When a sheet of α-AgF2 in Pbca (1 layer) is calculated with PBE+D3(BJ), the density of states within about 0.2 eV of the Fermi level is 0.849 states/eV per atom. When a neutral vacancy on the O sublattice (3-fold site) in monoclinic InCu7O4 in P2/m, #10 (24-atom cell, from the pure elements) is calculated with PBEsol (remark: doubtful), the formation energy is 2.3 eV. We ran PBEsol+D3(BJ) on orthorhombic ordered Sn0.5Si0.5O2 in Pmn21, #31 and found that its volume is 10 Å³ per atom. We ran r2SCAN+D4 on Cd8SeSTe6 in Cm (remark: doubtful: it includes the strain energy of another functional's geometry) and found that its energy of mixing from Cd4SeTe3 and Cd4STe3 in the Pm structure is 0.208 meV/atom. We ran PBE+D3(BJ) on an atomically thin sheet of rhombohedral ordered TiNCl0.5Br0.5 in R3m, #160 (1 layer) and found that its formation energy is -1.5 eV per atom. When the (10-10) face of WZ InAs (14.9 Å film) is calculated with r2SCAN, the mean distance to the nearest neighbour is 2.618 Å, the distance between the film's outermost nuclei is 13.04 Å and the shortest distance between two atoms is 2.551 Å. When a sheet of Hf2ZrSe3S2Te is calculated with r2SCAN, the calculated band gap is 0.5 eV. When the (110) surface of TaNb3 in Fm-3m (9.4 Å film) is calculated with r2SCAN+rVV10, the density of states within about 0.2 eV of the Fermi level is 1.288 states/eV per atom. We ran r2SCAN on the (11-20) surface of CdZnSe2 in R3m (8.4 Å film) (remark: doubtful: it includes the strain energy of another functional's geometry) and found that its surface energy is 0.3 J/m². When an atomically thin sheet of monoclinic PbSeO3 in P21/m, #11 (1 layer) is calculated with rev-vdW-DF2, the cleavage energy is 0.7 J/m². We ran PBEsol on the (001) face of rock-salt GaN (8.4 Å film) and found that its ionization energy is 4.7 eV. As measured, GaN (P63mc) has an ionisation energy of 7.5 eV (p-type; sum of electron affinity and band gap). When the (100) surface of Cd2SSe in P4/nmm (8.0 Å film) is calculated with LDA, the electron affinity is 4.9 eV. We ran PBE on the (100) face of tetragonal NbAs in I41md, #109 (3.5 Å film) and found that its mean distance to the nearest neighbour is 2.528 Å, its distance between the film's outermost nuclei is 4.989 Å and its shortest distance between two atoms is 2.485 Å. We ran PBEsol on trigonal ordered Si0.25Ge0.75O2 in P3m1, #156 and found that its density is 2.608 g/cm³, its mean distance to the nearest neighbour is 1.671 Å, its lattice constant a is 5.517 Å, its lattice constant c is 9.033 Å, its mean distance from Si to its 4 nearest neighbours is 1.620 Å and its mean distance from Ge to its 4 nearest neighbours is 1.715 Å. We ran HSE06 on the (11-20) face of β-NaS (11.1 Å film) and found that its electron affinity is 2.4 eV. We ran rigid-ion Morse (force field) on the (11-20) face of trigonal ordered Mg0.5Zn0.5O in P3m1, #156 (9.8 Å film) and found that its surface energy is 1.3 J/m². When W3S3TeSe2 in Cm is calculated with r2SCAN+D3(BJ), the hole mass (harmonic mean over directions) is 0.769 m_e. When cubic LaY3Al4O12 in Im-3m, #229 is calculated with HSE06@PBE, the calculated band gap is 4.8 eV. When an atomically thin sheet of rhombohedral ordered In0.5Ga0.5S0.5Se0.5 in R3m, #160 (2 layers) is calculated with PBE+D3(BJ), the calculated band gap is 1.2 eV. When face-centered cubic Co is calculated with PBE, the lattice constant a is 3.516 Å, the density is 9.004 g/cm³, the mean distance to the nearest neighbour is 2.486 Å and the mean distance from Co to its 12 nearest neighbours is 2.486 Å. Measurements on it find a = 3.548 Å (β, fcc, in vacuo) and a density of 8.8 g/cm³ (fcc, 298 K). When neutral Y on the Al site in rhombohedral YAlO3 in R32, #155 (40-atom cell, from the pure elements) is calculated with r2SCAN (remark: doubtful: it includes the strain energy of another functional's geometry), the formation energy is -1.5 eV. When the (111) surface of Cu in Fm-3m (4.1 Å film) is calculated with PBEsol, the surface energy is 1.6 J/m². In the lab, Cu (Fm-3m) shows a mean surface energy of 1.67 J/m². We ran PET-OMat-S (machine-learned potential) on a neutral vacancy on the N sublattice in trigonal ordered Zr0.5Ti0.5N in P3m1, #156 (36-atom cell, from the pure elements) and found that its formation energy is 3.1 eV. When a neutral vacancy on the C sublattice (next to 3 Nb and 3 Zr) in rhombohedral Zr3NbC4 in R-3m, #166 (32-atom cell) is calculated with PBEsol, the density of states within about 0.4 eV of the Fermi level is 0.260 states/eV per atom.